| formula | case | theory | result |
|---|---|---|---|
| Mn-doped m-Hf0.5Zr0.5O2 (P21/c), 9.38 cat% Mn, with 4.69% compensating O vacancies | fully relaxed, single Zr15Hf14Mn3O61 SQS | r²SCAN+rVV10 | mean net Bader charge of Mn 1.52 e; mean net Bader charge of Hf 2.71 e; mean net Bader charge of Zr 2.67 e; mean net Bader charge of O -1.35 e |
| Mn-doped polar orthorhombic ZrO2 (Pca2₁) with Mn on 3.12% of cation sites and charge-compensating vacancies on 1.56% of O sites | fully relaxed, single Zr31MnO63 SQS | r²SCAN+rVV10 | mean net Bader charge of Mn 1.50 e; mean net Bader charge of Zr 2.69 e; mean net Bader charge of O -1.35 e |
| non-polar orthorhombic (Pbcn) HfO2 with Mn on 3.12% of the cation sites and compensating vacancies on 1.56% of the O sites | stress-free, one quasi-random Hf31MnO63 cell | r²SCAN+rVV10 | mean net Bader charge of Mn 1.50 e; mean net Bader charge of Hf 2.73 e; mean net Bader charge of O -1.37 e |
| monoclinic (P21/c) ZrO2 with Mn on 9.38% of the cation sites and compensating vacancies on 4.69% of the O sites | stress-free, one quasi-random Zr29Mn3O61 cell | r²SCAN+rVV10 | mean net Bader charge of Mn 1.52 e; mean net Bader charge of Zr 2.67 e; mean net Bader charge of O -1.34 e |